Computed values

Within ωB97M-V//ωB97X-D3(BJ), the gas-phase reaction C6H5NH2 + Si(OCH3)(OSiH3)3 → Si(OH)(OSiH3)3 + C6H5NHCH3 (second reactant: a molecular model of a methoxy group; surface modeled: silica) (remark: not checked against measurements) is found to have a ΔrH(298 K) of -24.0 kJ mol⁻¹, a ΔGr at 1 bar and 100 °C of -25.2 kJ mol⁻¹, a ΔGr at 1 bar and 200 °C of -26.0 kJ mol⁻¹, a ΔGr at 1 bar and 300 °C of -27.0 kJ mol⁻¹ and a ΔGr at 1 bar and 400 °C of -28.1 kJ mol⁻¹.